DFT results

| crystal | space group | method | hyperbolic spectral bandwidth Δ(ħω) [eV] | avg. Im ε_inter for λ from 800 to 2500 nm |
|---|---|---|---|---|
| SrAuGa6 | P4/mmm | r²SCAN | 0.00 | 30 |